First-principles data

(Sc, P)-codoped t-HfO<sub>2</sub> (P42/nmc) with dopants on 9.38% and 9.38% of cation sites, respectively, fully relaxed Hf<sub>26</sub>Sc<sub>3</sub>P<sub>3</sub>O<sub>64</sub> supercell, one special quasi-random structure by DFT (LDA) (remark: not checked against measurements; the tetragonal cell is distorted, and is tetragonal only on average; the cell is held, and may deform if free) -> one third of the trace of the optical dielectric tensor 4.93
amorphous Si3N4 with 4.3 NH2 and 4.3 NH per nm², reaction Ru(tmm)(CO)3 → Ru(tmm)(CO)2* + CO (Ru(tmm)(CO)3 = tricarbonyl(trimethylenemethane)ruthenium) at a full inhibitor layer of butanoic acid (bound by nPrCOOH + NH2* → C4H7O2* + NH3; 4.3 per nm²), less one molecule per cell,, 1.16 nm² cell by HSE06-D3(BJ)//r2SCAN+rVV10 (remark: not checked against measurements; its edge-sharing tetrahedra may be unusually reactive; one patch of a glass that a learned potential made; the slab has a lower form) -> transition-state energy relative to the separated reactants 1.67 eV, activation barrier from the adsorbed state 2.28 eV, shift of the transition-state energy by the inhibitor, inhibited less uninhibited surface, each at its best site 0.83 eV, adsorbed-product state energy with respect to the isolated reactants 0.88 eV, reaction energy between isolated reactants and isolated products 0.99 eV
8-formula-unit CaTiO<sub>3</sub> perovskite supercell with 3 Y substituted for Ca and 3 Al for Ti, single SQS, zero stress, space group P1 by DD-PBE0 on r2SCAN+rVV10 geometries (remark: not checked against measurements) -> theoretical electronic band gap 4.1 eV
reaction cyclo[C(CH2CH3)CH2CHCHCHCH]* → PhEt* + H* on Ru(0001), PhEt: ethylbenzene by harmonic transition-state theory on r2SCAN+rVV10//rev-vdW-DF2 (remark: the same calculation in rev-vdW-DF2 missed its lab check on barriers) -> lg(k<sub>fwd</sub>/s⁻¹) at 200 °C 9.3, lg(k<sub>fwd</sub>/s⁻¹) at 300 °C 10.1, lg(k<sub>fwd</sub>/s⁻¹) at 400 °C 10.7, log₁₀(k_−1/s⁻¹), reverse step, per site with θ = 1 for each reacting adsorbate, T = 300 °C 2.1
amorphous SiO2 with 4.1 OH per nm², bis(cyclopentadienyl)ruthenium adsorbed on a full inhibitor layer of (dimethylamino)trimethylsilane (bound by SiMe3(NMe2) + H* → SiC3H9* + C2H7N; 2.8 per nm²), 1.45 nm² cell by r2SCAN+rVV10 (remark: one patch of a glass that a learned potential made; the slab has a lower form) -> closest H···H contact between the adsorbed molecule and the inhibitor layer 2.23 Å, precursor Ru height relative to the top of the undisturbed layer (highest heavy atom) 1.5 Å, net QTAIM (Bader) charge of the adsorbed species 0.01 e
isolated Na⁰–Mo⁰ atom pair, lowest state found, E(AB) − E(A) − E(B) by scalar-relativistic LDA (remark: not checked against measurements) -> interaction potential at an internuclear distance of 0.5 Å 929.2 eV, interaction potential at an internuclear distance of 0.6 Å 510.2 eV, interaction potential at an internuclear distance of 0.7 Å 296.2 eV, interaction potential at an internuclear distance of 0.8 Å 184.6 eV, interaction potential at an internuclear distance of 0.9 Å 121.5 eV, interaction potential at an internuclear distance of 1 Å 81.72 eV
wz-GaN with a cation-site La concentration of 8.33%, (0001) growth plane, -1% biaxial strain, disorder represented by a single quasi-random Ga<sub>44</sub>La<sub>4</sub>N<sub>48</sub> supercell by r2SCAN+rVV10 -> mean Bader net atomic charge on gallium 1.65 e, mean Bader net atomic charge on lanthanum 1.85 e, mean Bader net atomic charge on nitrogen -1.67 e
HfZrO4 (Pc), Cu on Hf's site, polar orthorhombic phase, Hf and Zr in alternate (001) planes, charge 0, spin 3/2, about C1 symmetry, nucleus: O with 1 Cu at 2.01 Å, 1 Hf at 2.04 Å and 1 Zr at 2.16 Å, 2.01 Å from the atom with the most spin by r2SCAN on HSE06 geometries (remark: a lower, rearranged state exists) -> ¹⁷O NQCC -4.02 MHz, net unpaired spin inside the atomic Voronoi polyhedron 0.219 electrons
Al<sub>3</sub>Ru<sub>2</sub> (I4/mmm) by PBEsol + Boltzmann transport (remark: the same calculation in r2SCAN missed its lab check) -> ρ<sub>ph</sub> along the a axis at 673 K 16.8 uOhm cm, electrical resistivity due to phonon scattering at 673 K, current along c 55.7 uOhm cm, orientationally averaged phonon-limited resistivity at 673 K 21.9 uOhm cm
amorphous In-Ga oxide (In:Ga = 2:1), O atom (bonded to 3 In and 1 Ga; 3.76 Å from the defect) at an O vacancy (charge +2; the missing O was bonded to 1 In and 2 Ga; nearest metals Ga at 2.1 Å, In at 2.4 Å, Ga at 2.6 Å, In at 3.3 Å and In at 3.3 Å) by HSE06 on r2SCAN geometries (remark: such values missed their lab check; a learned potential made the glass) -> oxygen-17 quadrupolar coupling C_Q -1.99 MHz
O vacancy near the interface of HfO<sub>2</sub> on SiO<sub>2</sub> on Si(110), 2.5 Å into the amorphous SiO2 from interface 1, the upper (110) face of Si against SiO2, at a site bonded to 2 Si, Fermi level at the VBM of Si, against O2 molecules by HISS (remark: one site in one model; not checked against measurements) -> E<sub>form</sub>(q = 0) 4.64 eV
InGaZnO<sub>4</sub> (IGZO) (P2/m), Mn<sub>Ga</sub>, ordered cation arrangement, net magnetization 2 μB (q = +2), 3 μB (q = +1) by DFT (r2SCAN) (remark: one charge would lose its carrier to a band; such barriers missed their lab check, and real ones can be far lower) -> classical barrier to electron trapping by the defect in charge state +2, from configuration-coordinate curves 0.17 eV, classical barrier to hole trapping by the defect in charge state +1, from configuration-coordinate curves 0.28 eV
Σ7 (321)[-111] symmetric tilt grain boundary in fcc Rh by r2SCAN + Landauer transport (remark: this method missed its lab check) -> specific resistance (resistance × area) 0.504 fΩ m², mean probability of electron backscattering at the interface 53.8 %, conductance per area from the Landauer formula 1.067 ×10¹⁵ S/m²
TaC (tantalum carbide) (Fm-3m), N trapped at a vacancy of C, N in 6-fold Ta coordination by DFT (r2SCAN) -> energy quantum of the softest of the three localised nitrogen vibrations with the host held fixed 54 meV, N vibrational energy ħω (middle of three modes, frozen host lattice) 54 meV, highest vibrational mode energy ħω of N (host atoms fixed) 54 meV
F on O's site in amorphous In-Ga oxide (In:Ga = 1:5), at an O site originally bonded to Ga at 1.87 Å, Ga at 1.89 Å, In at 2.13 Å, Fermi level at the conduction band minimum, against ½F2 and ½O2 by HISS (remark: a learned potential made the glass; not checked against measurements; one site in one model) -> E<sub>form</sub>, charge state +1 0.13 eV, E<sub>form</sub>, charge state -1 0.44 eV
Mo(CH3)F5 adsorbed on Mo(321) by rev-vdW-DF2 (remark: this method missed its lab check; some starts fell apart, so it may be short-lived) -> formation energy relative to Mo(s), CH<sub>4</sub>(g), HF(g) and H<sub>2</sub>(g) -4.10 eV
splitting of a free [GaBr<sub>3</sub>]2 molecule into two separate GaBr<sub>3</sub> monomers by r2SCAN-D4//ωB97X-D3(BJ) (remark: not checked against measurements) -> D_0 0.92 eV
Σ27 (115)[1-10] symmetric tilt grain boundary in rock-salt TiN by RPBE (remark: not checked against measurements) -> work of separation 1.39 J m-2
Al<sub>0.67</sub>Sc<sub>0.33</sub>N with 8.33% cation-site Ga doping in the layered-hexagonal (h-BN-type) phase, layers held planar, epitaxially strained to the (0001) plane of the wurtzite phase at +2% biaxial strain, single Al<sub>28</sub>Sc<sub>16</sub>Ga<sub>4</sub>N<sub>48</sub> SQS by r2SCAN+rVV10 -> effective coordination number (ECN) of N 4.0, mean bond distance of N to its bonded neighbours 1.960 Å
elementary step CH<sub>2</sub>CCH<sub>2</sub>* → CH<sub>2</sub>C* + CH<sub>2</sub>* on Ni-terminated δ-phase Ni<sub>2</sub>Si(100) (b < a < c setting) by rev-vdW-DF2 (remark: not checked against measurements) -> energy change of the surface reaction, each species adsorbed on its own 0.41 eV
hydroxylated (-111) surface of monoclinic HfO<sub>2</sub> with 2.3 terminal and 2.3 bridging OH groups per nm², surface O atom (bonded to 3 Hf, and to Hf of the adsorbate; 1.0 Å below the adsorbate-free surface's top heavy atom) beside the adsorbed product of the step (O)2Hf(NEtMe)2* + H2O → (O)2Hf(NEtMe)(OH)* + HNEtMe (earlier: Hf(NEtMe)4 binds at O-H and loses NEtMe as HNEtMe, then the grafted group loses NEtMe as HNEtMe to another O-H), coverage 0.76 × 10¹⁴ cm⁻² by r2SCAN ΔSCF on r2SCAN+rVV10 geometries (remark: its lab check passed, but had no case like this; the product may have lower forms) -> O 1s XPS peak position on a binding-energy scale zeroed at the adsorbate-free surface's vacuum level and calibrated with one measured line 535.36 eV, ΔBE(O 1s) vs. the substrate peak 0.16 eV, O 1s initial-state shift vs. the substrate line 0.17 eV, final-state (screening) contribution to the O 1s binding energy shift from the substrate line -0.01 eV
GaN(0001) with 0.75 ML OH and 0.25 ML H<sub>2</sub>O on the top-layer Ga atoms, band of the bend of OH bonded to Ga (mixed with the wag of OH2 bonded to Ga; the higher in wavenumber of 2 such; 7 modes per cell), supercell cross-section 1.0 nm² by r2SCAN+rVV10 (remark: the slab has an unscreened polarization field) -> intensity-weighted mean harmonic frequency 971 cm-1, harmonic frequency with H replaced by D 718 cm-1
ligand substitution [Pt(H<sub>2</sub>O)<sub>4</sub>]²⁺ + NO<sub>3</sub>⁻ ⇄ [Pt(NO<sub>3</sub>)(H<sub>2</sub>O)<sub>3</sub>]⁺ + H<sub>2</sub>O in aqueous medium, ligand, in any protonation state: nitrate by r2SCAN-D4/SMD//B3LYP-D4 with 12 explicit outer waters (remark: the same calculation in ωB97M-V/SMD missed its lab check; the method's mean absolute error on like measurements is 1.9 log units) -> log K for binding at 25 °C 1.6
SiHMe3 adsorbed on Si0.5Ge0.5(100)-(2×1), with one H on each dimer atom, coverage 0.82 per nm², intact by r2SCAN+rVV10 (remark: one random arrangement of the alloy) -> Bader net charge on the adsorbed molecule or its fragments -0.01 e, vacuum energy level shift on adsorption -0.17 eV